Relaxed structures from a DFT study of the reaction SiCl4* → SiCl3* + Cl* on Si-terminated PtSi(011) (axes b < a < c) precovered with 5.7 Cl per nm²

They can include metastable forms and reference structures, such as a clean host or a free molecule. Learned potentials proposed many of the starting structures, and made any amorphous part.

A slab (Cl9Pt48Si48), relaxed in rev-vdW-DF2 with the first 48 atoms held:
105
Lattice="13.2958 0 0 -5.9615 11.8844 0 0 0 27.5" pbc="T T F"
Si 6.135 1.099 6
Si 12.101 1.52 6
Si 1.321 4.07 6
Si 7.286 4.491 6
Si -3.494 7.041 6
Si 2.472 7.462 6
Si 4.988 10.012 6
Si -2.342 10.433 6
Pt 3.877 0.831 6.859
Pt 8.06 2.352 6.859
Pt -0.938 3.802 6.859
Pt 3.245 5.323 6.859
Pt 7.544 6.773 6.859
Pt -1.569 8.294 6.859
Pt 2.729 9.744 6.859
Pt 6.912 11.265 6.859
Pt 10.164 0.376 7.21
Pt 1.167 1.826 7.21
Pt 5.35 3.347 7.21
Pt 9.648 4.797 7.21
Pt 0.535 6.318 7.21
Pt 4.834 7.768 7.21
Pt -4.279 9.289 7.21
Pt 0.019 10.739 7.21
Si 7.906 0.108 8.069
Si 10.422 2.658 8.069
Si 3.091 3.079 8.069
Si 5.607 5.629 8.069
Si -1.723 6.051 8.069
Si 0.793 8.601 8.069
Si 6.758 9.022 8.069
Si -4.021 11.572 8.069
Si 4.608 0.151 9.099
Si 7.124 2.701 9.099
Si -0.206 3.122 9.099
Si 2.31 5.672 9.099
Si 8.275 6.093 9.099
Si -2.505 8.643 9.099
Si 3.461 9.065 9.099
Si 5.977 11.615 9.099
Pt 0.567 0.984 9.958
Pt 4.866 2.433 9.958
Pt 9.049 3.955 9.958
Pt 0.051 5.405 9.958
Pt 4.234 6.926 9.958
Pt 8.533 8.376 9.958
Pt -0.58 9.897 9.958
Pt 3.719 11.347 9.958
Pt 6.938 0.468 10.261
Pt 11.177 1.971 10.276
Pt 2.13 3.428 10.302
Pt 6.359 4.928 10.256
Pt -2.669 6.409 10.262
Pt 1.55 7.903 10.299
Pt 5.808 9.398 10.284
Pt -3.27 10.881 10.262
Si 2.854 1.284 11.101
Si 8.93 1.65 11.077
Si -1.929 4.268 11.121
Si 4.125 4.62 11.113
Si 6.502 7.239 11.095
Si -0.69 7.582 11.104
Si 1.718 10.213 11.086
Si 7.775 10.595 11.132
Si -0.462 1.238 12.238
Si 0.749 4.595 12.233
Si 9.191 7.509 12.238
Si 5.538 1.609 12.292
Si 7.989 4.161 12.275
Si 3.254 7.167 12.282
Si -1.594 10.13 12.266
Si 4.418 10.557 12.296
Pt 9.97 5.293 12.898
Pt -3.97 9.78 12.886
Pt 5.678 3.925 13.026
Pt 0.418 11.291 13.034
Pt 10.52 0.987 13.053
Pt 1.501 2.375 13.127
Pt 0.903 6.874 13.115
Pt 5.221 8.38 13.11
Pt 3.593 0.458 13.162
Pt 7.836 1.882 13.167
Pt 3.025 4.9 13.208
Pt 7.204 6.355 13.17
Pt -1.757 7.87 13.167
Pt 2.464 9.338 13.168
Pt -1.186 3.468 13.269
Pt 6.719 10.888 13.282
Si 3.772 2.743 14.11
Si 9.815 3.146 14.097
Si 7.479 8.694 14.091
Si 0.193 9.06 14.1
Si 2.675 11.634 14.105
Si 4.948 6.124 14.175
Si 0.861 0.498 14.517
Si -0.524 5.484 14.487
Cl -2.106 6.552 15.539
Cl -3.42 11.463 15.547
Cl 4.161 2.615 16.135
Cl 9.36 3.377 16.099
Cl 0.561 4.845 16.148
Cl 7.918 8.346 16.087
Cl -0.145 9.359 16.119
Cl 3.048 11.39 16.12
Cl -0.226 1.127 16.175
